Computed values

With r2SCAN+rVV10, we obtain for Ta<sub>3</sub>As<sub>2</sub>O<sub>10</sub>F (space group C2, No. 5) a formation energy of -2.55 eV per atom. Calculations on NaCoO2 (space group Pna21) with r2SCAN+U yield a formation energy of -1.40 eV per atom. With r2SCAN+rVV10, we obtain for Ag<sub>2</sub>Ba<sub>3</sub>C<sub>6</sub>S<sub>4</sub> (space group R32, No. 155) a formation energy of -0.95 eV per atom. With r2SCAN+rVV10, we obtain for AuAcN (space group P2<sub>1</sub>/c, No. 14) a formation energy of -0.89 eV per atom. With r2SCAN+rVV10, we obtain for NaLiB3O (space group I4/mmm) a formation energy of -0.95 eV per atom. With r2SCAN+rVV10, we obtain for AlGdK<sub>2</sub>Se<sub>4</sub> (space group I-42m, No. 121) a formation energy of -1.55 eV per atom. Calculations on Ti<sub>3</sub>Zr<sub>3</sub>Si<sub>2</sub>B (space group P-62m, No. 189) with DFT (PBE) yield a formation energy of -0.70 eV per atom. Calculations on TaNdN<sub>2</sub> (space group P6<sub>3</sub>/mmc, No. 194) with DFT (PBE) yield a formation energy of -1.16 eV per atom. Calculations on TlCsO<sub>2</sub> (space group P6<sub>3</sub>/mmc, No. 194) with r2SCAN meta-GGA yield a formation energy of -1.03 eV per atom. With r2SCAN+rVV10, we obtain for Ru<sub>2</sub>LaAs<sub>2</sub> (space group I4/mmm, No. 139) a formation energy of -0.87 eV per atom. With r2SCAN meta-GGA, we obtain for Pa2Cu3Al (space group P63/mmc) a formation energy of -0.12 eV per atom. Calculations on Nb<sub>3</sub>RbO<sub>2</sub>N<sub>4</sub> (space group P-1, No. 2) with r2SCAN+rVV10 yield a formation energy of -1.64 eV per atom. Calculations on Ba<sub>3</sub>Sn<sub>2</sub>O<sub>9</sub>H<sub>4</sub> (space group C2, No. 5) with r2SCAN+rVV10 yield a formation energy of -2.13 eV per atom. With r2SCAN+rVV10, we obtain for CaCu2S2 (space group P-3m1) a formation energy of -1.11 eV per atom. With r2SCAN meta-GGA, we obtain for Al<sub>3</sub>CdNi<sub>2</sub>Sc<sub>3</sub> (space group P-6, No. 174) a formation energy of -0.57 eV per atom. Calculations on MgAlO(PO4) (space group P21/c) with r2SCAN meta-GGA yield a formation energy of -2.95 eV per atom. As measured, MgAlO(PO4) (phase not stated) has a formation enthalpy of -2405 kJ/mol.